Calculated properties

formula & space group & case & method & wire-grid extinction ratio at 288 nm [dB] & wire-grid transmittance at 288 nm [%] \\
\hline
tetragonal Ba3FeMoO7 & I4mm, #107 & gap: HSE06, wavelength: 288, period: 100, width: 30, height: 150 & Meep, on r²SCAN+U with the gap of HSE06 & 17.7 & 63 \\